Simulation summary

Compound	Space group	Case	experimental value	Method	Remark	Net moment [μB/atom]
cubic MoFe2Al (110) surface	Fm-3m	10.2 Å thick film	-	MGGAC	not the ground state; doubtful	0.90
tetragonal TaCo4Al3 (100) surface	I4/mmm	4.1 Å thick film	-	PBEsol+SOC	-	0.00
tetragonal V4Fe5Ga	P4/mmm	-	-	DFT (r2SCAN)	doubtful	0.26
rhombohedral Co3Pt3Ni (11-20) surface	R3m	5.3 Å thick film	-	DFT-PBEsol	-	1.06
tetragonal MnFe4Pd2Ni	P4/mmm	-	-	DFT-PBEsol	-	1.92
MnSi2	-	thin (001)-oriented layer, around 15 Å in thickness	-	DFT-PBEsol	-	0.15
NaMn3O6	C2/m	(010) surface, 12.6 Å film	-	HISS	-	0.93
trigonal MoCoNi (11-20) surface	P3m1	6.5 Å thick film	-	TM	-	0.53
NbVSb4	Cm	(010) surface, 3.6 Å film	-	HISS	-	0.32
monoclinic Co4PtNi8 (001) surface	C2/m	10.2 Å thick film	-	DFT-PBEsol	-	0.99
tetragonal YMnGe (001) surface	P4/nmm	14.3 Å thick film	-	DFT-PBEsol	-	0.66
rhombohedral Y2MnSe3S	R-3m	-	-	hybrid DFT (HSE06)	-	0.71
cubic CrAsSe (001) surface	P213	12.1 Å thick film	-	HSE12	-	1.00
Y2Co2Ga	C2/c	-	-	vdW-DF-cx	-	0.10
cubic Co8N (111) surface	Fm-3m	16.4 Å thick film	-	DFT-PBEsol	-	1.24
rhombohedral IrCo2Pt	R-3m	-	-	hybrid DFT (HSE06)	-	1.01
monoclinic TiMnO4	P2/c	-	-	DFT-PBEsol	not the ground state	0.50
tetragonal CaMnFeSi2 (100) surface	I-4m2	7.7 Å thick film	-	DFT (r2SCAN)	-	1.01
Co2PtNi2	-	thin (110)-oriented layer, thickness ≈ 7 Å, indices referred to the ordered cell, Mn substituted for the outermost Pt	-	DFT-PBEsol	-	1.38
orthorhombic W2VSnS8	Imm2	-	-	r2SCAN+D3(BJ)	-	0.10
DyCd	Pm-3m	(110) surface, 5.3 Å film	-	PBEsol+SOC	-	2.30
rhombohedral IrCo3Ni	R3m	-	-	DFT (r2SCAN)	-	1.39
monoclinic MnRu3Ir2	P2/m	-	-	AM05	-	0.21
orthorhombic Hf2CrN3 (001) surface	Immm	9.2 Å thick film	-	HSEsol	-	0.57
monoclinic VNbO4 (110) surface	C2/m	7.3 Å thick film	-	DFT (r2SCAN)	-	0.33
orthorhombic MgMnZn6 (010) surface	Amm2	4.1 Å thick film	-	AM05	-	0.41
cubic MnAu2Ga (110) surface	Fm-3m	4.5 Å thick film	-	DFT (r2SCAN)	-	1.18
trigonal SrCoAsO6	P312	-	-	hybrid DFT (HSE06)	-	0.22
trigonal PdFeTe2 (11-20) surface	P-3m1	8.0 Å thick film	-	DFT-PBEsol	-	0.27
Mn3Ge	Fm-3m	-	Mn3Ge (D0_22, I4/mmm): saturation moment per atom 0.23 μB (298 K, composition Mn3.4Ge)	DFT (r2SCAN)	doubtful: the cells may be in different spin or electronic states, so their differences needn't come from the stated change	1.79
SrAgCrTe3	P21/m	(010) surface, 6.3 Å film	-	hybrid DFT (HSE06)	-	0.50
FeIr4Zn	-	thin (110)-oriented layer, around 8 Å in thickness	-	DFT (LDA)	not the ground state	0.39